Relaxed structures from a DFT study of Al substituting for Hf at the (011) twin boundary in monoclinic HfO2

They can include metastable forms and reference structures, such as a clean host or a free molecule. Learned potentials proposed many of the starting structures, and made any amorphous part.

A periodic cell (AlHf107O216, charge -1), relaxed in r2SCAN:
324
Lattice="9.3556 -7.3571 0 5.9847 7.3571 0 -0.0218 0.1695 32.8333" pbc="T T T"
O 9.664 -6.736 0.243
O 5.422 0.622 0.243
O 10.535 0.622 0.242
O 5.963 -1.96 1.126
O 11.077 -1.96 1.126
O 6.835 5.397 1.127
O 3.043 0.948 1.442
O 8.157 0.949 1.443
O 13.27 0.949 1.442
Hf 9.031 -5.006 1.487
O 8.341 -2.898 1.469
Hf 4.789 2.351 1.487
Hf 9.902 2.351 1.487
O 4.099 4.46 1.469
O 9.212 4.46 1.47
Hf 4.34 -0.869 1.67
Hf 9.453 -0.869 1.67
Hf 14.567 -0.869 1.67
O 5.646 -4.424 2.333
O 10.76 -4.424 2.333
O 6.517 2.933 2.333
O 9.565 -6.732 2.707
O 5.322 0.625 2.707
O 10.436 0.625 2.706
Hf 6.792 -2.787 2.981
Hf 11.906 -2.787 2.982
Hf 7.663 4.57 2.982
O 2.718 -0.861 3.215
O 7.831 -0.861 3.215
O 12.945 -0.861 3.215
O 7.928 -4.646 3.382
Hf 2.076 1.173 3.37
Hf 7.189 1.173 3.37
Hf 12.302 1.172 3.37
O 3.686 2.711 3.382
O 8.799 2.711 3.382
O 5.016 -1.901 3.487
O 10.129 -1.901 3.486
O 5.887 5.457 3.487
O 10.353 -5.423 4.929
O 6.11 1.935 4.931
O 11.223 1.934 4.929
O 7.421 -2.728 5.009
O 12.535 -2.728 5.009
O 8.292 4.629 5.009
Hf 3.909 -1.235 5.079
Hf 9.023 -1.235 5.078
Hf 14.136 -1.235 5.079
O 3.243 0.802 5.169
O 8.356 0.802 5.168
O 13.47 0.801 5.168
Hf 8.564 -4.595 5.441
Hf 4.321 2.763 5.443
Hf 9.434 2.762 5.441
O 4.593 -3.001 6.049
O 9.708 -3 6.048
O 5.648 -0.644 5.985
O 10.763 -0.644 5.982
O 5.466 4.357 6.049
O 6.52 6.713 5.987
Hf 1.673 0.929 6.684
Hf 6.784 0.929 6.685
Hf 11.898 0.928 6.683
O 6.994 -4.49 6.927
Hf 6.357 -2.443 6.949
O 2.752 2.87 6.931
O 7.866 2.871 6.93
Hf 11.472 -2.442 6.952
Hf 7.229 4.916 6.952
O 2.811 -0.961 7.052
O 7.923 -0.961 7.05
O 13.038 -0.961 7.053
O 9.265 -5.542 7.237
O 5.023 1.816 7.241
O 10.135 1.813 7.238
O 5.213 -1.799 8.517
O 10.329 -1.799 8.514
O 6.085 5.554 8.52
O 2.316 0.967 8.701
O 7.426 0.972 8.702
O 12.541 0.968 8.703
Hf 8.122 -4.904 8.82
O 7.48 -2.859 8.825
O 12.598 -2.858 8.833
Hf 3.879 2.455 8.826
Hf 8.992 2.456 8.822
O 8.356 4.503 8.831
Hf 3.454 -0.913 9.086
Hf 8.566 -0.915 9.082
Hf 13.68 -0.914 9.087
O 9.888 -4.348 9.706
O 5.642 3.016 9.717
O 10.761 3.011 9.703
O 8.834 -6.699 9.772
O 4.59 0.657 9.778
O 9.7 0.656 9.774
Hf 5.917 -2.75 10.325
Hf 11.028 -2.752 10.331
Hf 6.791 4.611 10.331
O 1.884 -0.783 10.598
O 6.994 -0.783 10.589
O 12.107 -0.793 10.587
O 7.059 -4.624 10.745
Hf 11.436 1.244 10.696
Hf 1.217 1.251 10.698
Hf 6.326 1.252 10.704
O 2.817 2.728 10.749
O 7.929 2.743 10.748
O 4.126 -1.924 10.828
O 9.227 -1.936 10.809
O 5.007 5.448 10.835
O 9.473 -5.445 12.278
O 5.218 1.921 12.28
O 10.334 1.939 12.262
O 6.546 -2.699 12.364
O 11.668 -2.715 12.365
Hf 3.057 -1.153 12.403
Hf 13.265 -1.167 12.4
Hf 8.171 -1.147 12.39
O 7.421 4.662 12.38
O 7.52 0.884 12.547
O 12.629 0.866 12.543
O 2.403 0.879 12.565
Hf 7.692 -4.558 12.78
Hf 3.446 2.801 12.805
Hf 8.556 2.813 12.791
O 10.048 -0.606 12.974
O 4.917 -0.6 13.05
O 5.765 6.749 13.096
O 8.834 -2.919 13.395
O 4.592 4.436 13.431
O 9.705 4.455 13.441
Hf 0.791 0.882 14.119
Hf 5.892 0.893 14.119
Hf 10.992 0.872 14.08
O 6.152 -4.434 14.276
O 11.267 -4.406 14.329
Hf 5.475 -2.337 14.263
Hf 10.541 -2.339 14.296
O 12.278 -0.976 14.304
O 2.068 -0.937 14.315
O 7.195 -0.943 14.309
O 7.01 2.91 14.296
Hf 6.312 5.019 14.295
O 8.509 -5.406 14.621
O 9.394 1.997 14.621
O 4.266 1.986 14.656
O 9.885 -0.58 15.395
O 4.833 -0.607 15.516
O 5.693 6.722 15.582
Hf 7.38 -4.622 16.066
O 6.578 -2.695 16.075
Hf 8.097 -1.073 16.142
Hf 13.125 -1.062 16.139
Hf 2.961 -1.049 16.122
O 12.113 0.955 16.104
Hf 8.267 2.736 16.085
Hf 3.142 2.833 16.116
O 7.455 4.659 16.072
O 9.063 -2.965 16.203
O 11.573 -2.617 16.197
O 1.941 0.97 16.167
O 7.044 0.96 16.156
O 3.965 -2.905 16.341
O 4.793 4.437 16.307
O 8.53 -5.474 17.529
O 9.422 1.878 17.536
Al 10.239 -2.783 17.619
O 4.272 1.945 17.562
Hf 5.395 -2.55 17.832
Hf 6.27 4.837 17.838
O 11.212 -4.404 17.946
O 1.883 -1.039 17.892
O 6.944 -1.03 17.89
O 12.238 -0.915 17.938
O 6.163 -4.525 17.953
O 7.05 2.856 17.966
O 9.662 -0.911 18.094
Hf 11.084 0.8 18.066
Hf 0.847 0.874 18.067
Hf 5.928 0.873 18.076
O 4.482 -0.716 18.326
O 5.474 6.65 18.462
O 8.97 -3.126 18.915
O 9.841 4.233 19.092
O 4.731 4.262 19.051
Hf 7.735 -4.655 19.399
Hf 8.61 2.66 19.398
Hf 3.438 2.76 19.407
Hf 8.218 -1.285 19.631
O 2.373 0.813 19.611
O 7.495 0.769 19.589
Hf 3.004 -1.252 19.727
Hf 13.233 -1.246 19.741
O 12.606 0.836 19.677
O 6.632 -2.703 19.818
O 7.443 4.658 19.829
O 9.381 -5.762 19.937
O 11.788 -2.723 19.939
O 10.195 1.418 19.916
O 5.119 1.568 19.927
O 4.322 -1.589 21.249
O 9.426 -1.627 21.231
O 5.185 5.748 21.29
O 7.073 -4.641 21.44
O 7.932 2.669 21.412
Hf 1.247 1.239 21.507
Hf 6.356 1.22 21.488
Hf 11.485 1.245 21.506
O 2.829 2.652 21.457
O 1.933 -0.777 21.615
O 7.048 -0.782 21.612
O 12.154 -0.762 21.65
Hf 5.949 -2.721 21.817
Hf 11.058 -2.74 21.841
Hf 6.789 4.613 21.829
O 10.661 3.079 22.202
O 9.813 -4.287 22.268
O 5.567 3.059 22.259
O 8.964 -6.655 22.642
O 4.731 0.687 22.648
O 9.839 0.696 22.633
Hf 3.496 -0.856 23.07
Hf 8.605 -0.847 23.056
Hf 13.725 -0.846 23.08
O 7.501 -2.802 23.305
O 12.618 -2.813 23.315
O 8.369 4.542 23.289
Hf 8.168 -4.828 23.377
Hf 3.922 2.513 23.375
Hf 9.039 2.518 23.359
O 2.363 1.046 23.508
O 7.479 1.063 23.492
O 12.587 1.075 23.5
O 5.13 -1.966 23.658
O 10.246 -1.934 23.669
O 6.009 5.405 23.672
O 9.404 -5.235 24.948
O 5.164 2.124 24.945
O 10.279 2.134 24.931
O 2.828 -0.902 25.111
O 7.938 -0.887 25.103
O 13.051 -0.885 25.114
Hf 6.377 -2.343 25.203
Hf 11.488 -2.344 25.206
Hf 7.248 5.007 25.207
O 7.041 -4.368 25.306
O 2.793 2.981 25.307
O 7.911 2.984 25.3
Hf 1.691 1.023 25.515
Hf 6.808 1.027 25.507
Hf 11.918 1.03 25.512
O 5.575 -0.522 25.956
O 10.692 -0.518 25.967
O 6.449 6.832 25.967
O 4.744 -2.895 26.362
O 9.855 -2.894 26.36
O 5.614 4.461 26.366
Hf 8.614 -4.442 26.757
Hf 4.371 2.912 26.755
Hf 9.484 2.915 26.752
O 3.254 0.953 26.981
O 8.369 0.956 26.977
O 13.481 0.958 26.982
Hf 3.932 -1.061 27.073
Hf 9.045 -1.058 27.072
Hf 14.157 -1.059 27.075
O 7.474 -2.514 27.173
O 12.587 -2.517 27.174
O 8.347 4.837 27.176
O 5.983 1.77 27.348
O 11.096 1.777 27.345
O 10.224 -5.584 27.352
O 5.164 -1.343 28.673
O 10.275 -1.345 28.673
O 6.034 6.014 28.675
O 7.965 -4.482 28.769
O 3.724 2.872 28.768
O 8.838 2.872 28.767
Hf 2.167 1.431 28.867
Hf 7.28 1.432 28.865
Hf 12.393 1.433 28.865
O 2.79 -0.621 28.977
O 7.904 -0.619 28.976
O 13.016 -0.62 28.976
Hf 6.795 -2.511 29.176
Hf 11.907 -2.512 29.177
Hf 7.665 4.845 29.177
O 5.578 -4.08 29.542
O 10.693 -4.081 29.544
O 6.45 3.276 29.543
O 0.722 0.895 30.33
O 5.835 0.895 30.329
O 10.947 0.895 30.325
Hf 4.314 -0.69 30.532
Hf 9.427 -0.69 30.531
Hf 14.54 -0.69 30.532
O 8.338 -2.665 30.637
O 4.095 4.691 30.637
O 9.209 4.691 30.637
O 3.34 1.209 30.692
O 8.453 1.21 30.692
O 13.566 1.21 30.691
Hf 9.112 -4.633 30.767
Hf 4.87 2.724 30.766
Hf 9.983 2.724 30.766
O 5.942 -1.757 31.05
O 11.055 -1.756 31.05
O 6.813 5.6 31.051
O 10.499 -4.264 32.297
O 6.257 3.093 32.297
O 11.371 3.093 32.295
O 3.173 -0.774 32.431
O 8.286 -0.774 32.431
O 13.399 -0.774 32.431
Hf 2.16 1.227 32.447
Hf 7.273 1.227 32.447
Hf 12.387 1.227 32.447
O 7.88 -4.49 32.513
Hf 7.075 -2.571 32.524
Hf 12.188 -2.57 32.524
O 3.638 2.867 32.513
O 8.752 2.867 32.513
Hf 7.947 4.787 32.524

A periodic cell (AlHf107O216, charge -1), relaxed in r2SCAN:
324
Lattice="9.3556 -7.3571 0 5.9847 7.3571 0 -0.0218 0.1695 32.8333" pbc="T T T"
O 9.616 -6.719 0.267
O 5.373 0.638 0.264
O 10.486 0.635 0.263
O 11.035 -1.942 1.15
O 6.792 5.415 1.149
O 5.922 -1.942 1.15
Hf 8.991 -4.987 1.504
O 8.3 -2.879 1.487
O 3.003 0.965 1.464
O 8.117 0.967 1.464
O 13.229 0.965 1.463
Hf 4.749 2.37 1.504
Hf 9.864 2.371 1.502
O 4.057 4.479 1.488
O 9.17 4.479 1.487
Hf 4.299 -0.851 1.692
Hf 14.526 -0.85 1.692
Hf 9.414 -0.85 1.692
O 10.72 -4.408 2.355
O 6.478 2.95 2.355
O 11.592 2.95 2.356
O 9.527 -6.715 2.728
O 5.286 0.643 2.727
O 10.4 0.643 2.726
Hf 6.758 -2.771 3.003
Hf 11.872 -2.772 3.003
Hf 7.63 4.585 3.002
O 2.683 -0.845 3.24
O 7.797 -0.845 3.239
O 12.91 -0.845 3.239
O 7.892 -4.631 3.405
Hf 2.039 1.187 3.392
Hf 7.153 1.188 3.392
Hf 12.267 1.188 3.392
O 3.65 2.726 3.405
O 8.764 2.727 3.405
O 4.983 -1.883 3.511
O 10.097 -1.883 3.51
O 5.854 5.474 3.51
O 10.324 -5.413 4.957
O 7.395 -2.715 5.033
O 12.508 -2.715 5.033
O 6.081 1.943 4.957
O 11.195 1.943 4.957
O 8.266 4.642 5.033
Hf 3.882 -1.223 5.104
Hf 8.996 -1.223 5.104
Hf 14.109 -1.223 5.103
O 3.216 0.814 5.194
O 8.329 0.814 5.194
O 13.443 0.814 5.194
Hf 8.536 -4.583 5.464
Hf 4.294 2.774 5.464
Hf 9.407 2.774 5.464
O 5.622 -0.634 6.018
O 10.736 -0.634 6.017
O 6.494 6.724 6.017
O 4.57 -2.99 6.071
O 9.684 -2.99 6.071
O 5.441 4.367 6.071
Hf 1.65 0.937 6.711
Hf 6.764 0.937 6.711
Hf 11.877 0.937 6.711
O 6.972 -4.479 6.956
Hf 6.334 -2.435 6.978
Hf 11.448 -2.435 6.978
O 2.731 2.879 6.957
O 7.844 2.878 6.957
Hf 7.205 4.922 6.978
O 2.788 -0.954 7.082
O 7.901 -0.954 7.082
O 13.015 -0.954 7.082
O 9.246 -5.527 7.266
O 5.005 1.83 7.266
O 10.117 1.829 7.266
O 5.197 -1.804 8.55
O 10.31 -1.804 8.549
O 6.068 5.554 8.549
O 2.301 0.975 8.731
O 7.414 0.975 8.731
O 12.528 0.976 8.731
Hf 8.109 -4.898 8.851
O 7.469 -2.854 8.862
O 12.584 -2.853 8.863
Hf 3.868 2.46 8.851
Hf 8.981 2.459 8.852
O 8.341 4.503 8.863
Hf 3.438 -0.912 9.114
Hf 8.552 -0.912 9.115
Hf 13.666 -0.911 9.115
O 9.873 -4.342 9.748
O 5.63 3.016 9.749
O 10.745 3.015 9.747
O 8.823 -6.697 9.796
O 4.581 0.658 9.795
O 9.693 0.658 9.797
Hf 5.909 -2.749 10.364
Hf 11.022 -2.748 10.364
Hf 6.78 4.609 10.365
O 1.872 -0.788 10.624
O 6.985 -0.79 10.625
O 12.098 -0.789 10.623
Hf 1.205 1.248 10.725
Hf 6.319 1.245 10.726
Hf 11.431 1.247 10.727
O 7.048 -4.623 10.782
O 2.806 2.733 10.78
O 7.918 2.732 10.782
O 4.121 -1.915 10.859
O 9.233 -1.916 10.859
O 4.996 5.45 10.859
O 9.455 -5.458 12.306
O 5.213 1.898 12.303
O 10.325 1.902 12.304
O 6.553 -2.706 12.412
O 11.665 -2.705 12.408
Hf 3.047 -1.167 12.435
Hf 8.163 -1.168 12.437
Hf 13.27 -1.17 12.436
O 7.426 4.653 12.409
O 2.399 0.867 12.583
O 7.516 0.864 12.584
O 12.628 0.866 12.582
Hf 7.685 -4.559 12.822
Hf 3.443 2.799 12.819
Hf 8.553 2.8 12.823
O 4.916 -0.626 13.1
O 10.03 -0.626 13.094
O 5.776 6.731 13.116
O 4.603 4.421 13.436
O 8.843 -2.93 13.456
O 9.714 4.429 13.455
Hf 0.787 0.872 14.138
Hf 5.902 0.873 14.137
Hf 11.013 0.868 14.135
O 6.137 -4.455 14.33
O 11.255 -4.438 14.334
Hf 5.446 -2.346 14.339
O 7.013 2.904 14.331
Hf 10.556 -2.341 14.351
O 7.204 -0.955 14.365
O 12.318 -0.952 14.363
O 2.086 -0.946 14.357
Hf 6.305 5.009 14.35
O 8.518 -5.386 14.665
O 4.274 1.968 14.659
O 9.393 1.969 14.66
O 9.95 -0.586 15.547
O 4.842 -0.591 15.556
O 5.727 6.779 15.581
Hf 7.382 -4.635 16.111
O 6.615 -2.709 16.137
O 11.733 -2.678 16.148
Hf 3.149 2.747 16.105
Hf 8.278 2.726 16.117
O 7.506 4.659 16.119
Hf 8.089 -1.066 16.189
Hf 2.966 -1.047 16.176
Hf 13.197 -1.037 16.199
O 12.172 0.941 16.203
O 1.952 0.964 16.191
O 7.061 0.953 16.194
O 4.905 4.463 16.238
O 4.021 -2.9 16.298
O 9.141 -2.89 16.307
O 8.532 -5.427 17.566
O 9.428 1.924 17.581
O 4.301 1.953 17.562
Hf 6.245 4.824 17.847
Hf 5.374 -2.552 17.876
Hf 10.53 -2.534 17.917
O 1.792 -1.018 17.916
O 6.902 -1.029 17.929
O 6.136 -4.544 18.024
O 11.254 -4.506 18.007
O 12.096 -1.04 17.981
O 7.013 2.843 17.99
Hf 0.799 0.861 18.094
Hf 5.918 0.875 18.086
Hf 11.071 0.83 18.161
O 4.41 -0.716 18.299
O 9.541 -0.721 18.316
O 14.636 -0.72 18.319
O 4.622 4.316 18.998
O 8.885 -3.107 19.078
O 9.748 4.269 19.065
Hf 8.56 2.684 19.44
Hf 3.451 2.751 19.445
Hf 7.683 -4.7 19.46
Al 13.299 -1.301 19.536
O 2.34 0.812 19.641
O 7.443 0.795 19.645
Hf 2.938 -1.233 19.745
O 12.584 0.67 19.729
Hf 8.057 -1.259 19.757
O 7.352 4.693 19.825
O 9.328 -5.816 19.931
O 6.487 -2.682 19.851
O 11.686 -2.606 19.86
O 5.078 1.563 19.936
O 10.194 1.53 19.957
O 4.933 5.801 21.152
O 4.226 -1.583 21.268
O 9.333 -1.595 21.281
O 6.987 -4.642 21.442
O 2.759 2.718 21.438
O 7.838 2.717 21.426
Hf 1.181 1.271 21.526
Hf 6.291 1.25 21.534
O 1.824 -0.758 21.619
O 6.955 -0.767 21.64
Hf 11.417 1.215 21.555
Hf 11.018 -2.672 21.822
Hf 6.602 4.694 21.783
Hf 5.837 -2.731 21.856
O 11.902 -0.741 21.883
O 9.738 -4.252 22.235
O 5.459 3.092 22.243
O 10.578 3.091 22.252
O 8.885 -6.622 22.633
O 4.632 0.711 22.642
O 9.714 0.736 22.654
Hf 13.597 -0.796 23.036
Hf 3.396 -0.839 23.079
Hf 8.534 -0.835 23.093
O 7.395 -2.789 23.319
O 12.532 -2.809 23.34
O 8.237 4.583 23.28
Hf 8.12 -4.79 23.385
Hf 3.834 2.539 23.392
Hf 8.931 2.564 23.373
O 2.275 1.08 23.507
O 7.368 1.094 23.51
O 12.531 1.149 23.526
O 5.887 5.449 23.62
O 10.119 -1.976 23.705
O 5.029 -1.941 23.681
O 10.188 2.163 24.945
O 9.337 -5.195 24.959
O 5.077 2.144 24.952
O 2.736 -0.874 25.114
O 7.849 -0.864 25.126
O 12.952 -0.851 25.106
Hf 6.291 -2.322 25.223
Hf 11.404 -2.321 25.209
Hf 7.142 5.039 25.176
O 6.969 -4.333 25.34
O 2.709 2.998 25.329
O 7.821 3.018 25.304
Hf 1.611 1.048 25.529
Hf 6.721 1.049 25.526
Hf 11.837 1.063 25.521
O 6.354 6.857 25.948
O 5.487 -0.496 25.974
O 10.601 -0.49 25.966
O 5.518 4.488 26.337
O 4.662 -2.871 26.381
O 9.785 -2.87 26.4
Hf 8.539 -4.414 26.774
Hf 4.288 2.939 26.765
Hf 9.397 2.941 26.757
O 3.175 0.972 26.994
O 8.287 0.983 26.991
O 13.399 0.979 26.992
Hf 3.847 -1.044 27.087
Hf 8.972 -1.034 27.089
Hf 14.074 -1.034 27.071
O 7.396 -2.484 27.193
O 12.512 -2.491 27.186
O 8.254 4.863 27.174
O 10.141 -5.579 27.366
O 5.906 1.805 27.36
O 11.014 1.804 27.36
O 5.088 -1.327 28.687
O 10.208 -1.318 28.69
O 5.956 6.023 28.674
O 7.891 -4.459 28.784
O 3.649 2.895 28.78
O 8.762 2.901 28.779
Hf 2.093 1.451 28.878
Hf 7.207 1.456 28.877
Hf 12.317 1.455 28.874
O 2.716 -0.602 28.99
O 7.835 -0.594 28.994
O 12.944 -0.597 28.989
Hf 6.725 -2.489 29.193
Hf 11.838 -2.49 29.189
Hf 7.594 4.864 29.184
O 5.51 -4.058 29.562
O 10.62 -4.06 29.555
O 6.378 3.298 29.559
O 0.644 0.912 30.333
O 5.758 0.914 30.333
O 10.873 0.916 30.335
Hf 4.248 -0.67 30.542
Hf 9.364 -0.665 30.544
Hf 14.474 -0.67 30.534
O 4.028 4.709 30.649
O 8.272 -2.646 30.653
O 3.267 1.231 30.707
O 8.382 1.236 30.708
O 13.495 1.231 30.706
O 9.141 4.71 30.651
Hf 9.047 -4.614 30.781
Hf 4.805 2.742 30.782
Hf 9.919 2.746 30.783
O 5.876 -1.737 31.072
O 10.99 -1.738 31.07
O 6.746 5.618 31.064
O 10.439 -4.25 32.315
O 6.196 3.109 32.316
O 11.308 3.108 32.32
O 3.117 -0.754 32.447
O 8.231 -0.752 32.448
O 13.347 -0.754 32.444
O 7.824 -4.47 32.534
Hf 7.023 -2.547 32.54
Hf 12.137 -2.547 32.538
Hf 2.111 1.247 32.473
Hf 7.225 1.248 32.472
Hf 12.338 1.246 32.47
O 3.582 2.887 32.535
O 8.695 2.889 32.535
Hf 7.891 4.81 32.536
